compound  space group  system  functional  remark  result
Ti2Rh5Si  Pbam, No. 55  neutral Ti vacancy, vs. pure elements, 32 atoms/cell  DFT-HSE06  doubtful: it includes the strain energy of another functional's geometry  defect formation energy 4.49 eV
Sc3SbSe2  C2/c, No. 15  -  DFT-r2SCAN  -  density of states within about 0.4 eV of the Fermi energy 0.554 states/eV per atom
MoWTi4Al6  Cm  -  DFT-r2SCAN  -  E_f -0.30 eV per atom
Li2LaBiSe4  P2/m, No. 10  Se-site P (next to 2 Bi, 1 La and 3 Li), substitution level 1/16  DFT-r2SCAN  -  unit cell dimension a 6.982 Å; lattice parameter b 4.201 Å; lattice constant c 7.258 Å; ⟨d⟩ from the doped site to its 6 NNs 2.878 Å; relative change in volume per atom -0.893 %
NbVC  Pnma, No. 62  -  SevenNet-l3i5 (machine-learned potential)  -  atomic volume 12.6 A^3/atom
SrRh2Zn  R-3m  (10-10) surface, 7.6 Å film  DFT-r2SCAN  -  surface energy per unit area 1.42 J m⁻²
Na2AuSn3  P63/mmc  In substituting for Na (6-fold site), 1 in 8  DFT (LDA)  doubtful: it includes the strain energy of another functional's geometry  substitution energy 0.94 eV
RbLiPdF6  P312  neutral H interstitial, 27-atom cell  DFT-HSE06  -  maximum host-atom displacement 0.631 Å
normal spinel magnesium orthostannate  -  -  DFT-HSE06  -  E_f -2.35 eV per atom
EuSnF7  P21  -  SOGGA  doubtful: it includes the strain energy of another functional's geometry  E_f -3.01 eV per atom
Pt3In7  Im-3m  Cu substituting for In (4-fold site), 1 in 28  MACE-MPA-0 (machine-learned potential)  -  substitution energy 1.03 eV
Ti2In5  P4/mbm  Sn substituting for Ti, 1 in 8  GAM  doubtful: it includes the strain energy of another functional's geometry  substitution energy 1.24 eV